| Crystal | Symmetry | System | Functional | Remark | Magnetic moment [μB per atom] | experimental value |
|---|---|---|---|---|---|---|
| Au6CeSi2 | No. 123 | - | HSE06 hybrid DFT | - | 0.12 | - |
| Mn3Si | Fm-3m | +0.5% uniaxial strain along [111] | DFT-LDA | - | 0.36 | - |
| NiCuRb2F6 | No. 225 | - | TASK | - | 0.21 | - |
| NiMnBa2As2N | No. 1 | ++− spin pattern | DFT (PBEsol) | - | 0.08 | - |
| PtIrCo6 | No. 123 | - | r2SCAN meta-GGA | - | 1.64 | - |
| Au5Ir | No. 12 | - | DFT (PBEsol) | - | 0.06 | - |
| NiBa3O4 | No. 167 | - | HSEsol | - | 0.25 | - |
| FeNiHf2O6 | R3 | - | DFT (PBEsol) | - | 0.60 | - |
| UCoSn5 | P4/mmm | - | r2SCAN meta-GGA | - | 0.51 | - |
| trirutile V2WO6 | - | - | HSE06 hybrid DFT | - | 0.44 | - |
| GaMn6Ge | No. 123 | (100) in-plane biaxial strain of -2% | HSE06 hybrid DFT | - | 0.99 | - |
| TiMnCo4Si2 | P4/nmm | - | r2SCAN meta-GGA | - | 0.88 | - |
| GdAG (GAG) | - | at the lattice parameters of Gd3Ga5O12 | HSE12s | - | 1.05 | - |
| CdErCsTe3 | No. 63 | +1.5% strain along the [001] axis, no transverse cell relaxation | HSE06 hybrid DFT | - | 0.50 | - |
| MnRh2In4 | P4/mmm | - | BLYP | - | 0.00 | - |
| Al2CoMn | No. 123 | - | PBEsol+SOC | - | 0.38 | - |
| Ti2Co4GaAl | P4/mmm | - | OFR2 | - | 0.25 | - |
| Mn2Co4AlGe | P4/mmm | - | r2SCAN meta-GGA | - | 1.14 | - |
| Mo2VSe2Te4 | No. 156 | - | DFT (PBEsol) | - | 0.11 | - |
| SnCo2Sc | No. 123 | P4/mmm ordering, 33% unlike pairs | DFT-LDA | doubtful | 0.00 | SnCo2Sc (Fm-3m): saturation moment per atom = 0.255 μB (at 4.2 or 5 K) |
| CrAlF6 | P4/mmm | P4/mmm order with 33% unlike pairs | DFT-LDA | - | 0.38 | - |
| GaNiCr4S8 | No. 216 | - | r2SCAN meta-GGA | doubtful: the run may have ended in a false, metastable or unconverged electronic or spin state | 0.93 | - |
| InRh2Pu2 | No. 127 | [100] axis strained uniaxially by +0.8% | HSE06 hybrid DFT | - | 2.03 | - |
| USiS | No. 129 | (001) in-plane biaxial strain of +0.8% | DFT-LDA | - | 0.51 | - |
| PbMn4Se2Te3 | I-4m2 | - | DFT (PBEsol) | - | 1.94 | - |
| Fe2V | No. 227 | - | DFT (PBEsol) | doubtful | 0.30 | - |
| TlCuCs2F6 | No. 225 | - | HSE06 hybrid DFT | - | 0.20 | - |
| TaVNi2O6 | No. 146 | - | HSE06 hybrid DFT | - | 0.20 | - |
| Ga4ZnMnO8 | No. 216 | (111) in-plane biaxial strain of +2% | HSE03 | - | 0.36 | - |
| NpS2 | No. 129 | - | DFT-LDA | - | 1.16 | - |
| Zn3FeHf4 | No. 123 | ferromagnetically ordered | DFT (PBEsol) | - | 0.06 | - |
| UCo2Ge2 | P4/mmm | - | r2SCAN+SOC | doubtful | 0.02 | - |